Calculated properties

Within harmonic transition-state theory on optB88-vdW//rev-vdW-DF2, the reaction Al(CH3)2* + MoCl5* → Al(CH3)2Cl* + MoCl4* on Mo(111) (remark: the same calculation in rev-vdW-DF2 missed its lab check on barriers; no saddle was found on the path; further bonds break past the saddle) is found to have a log10 of the reverse rate constant in s⁻¹ at 300 °C, per site at unit coverages of 6.4.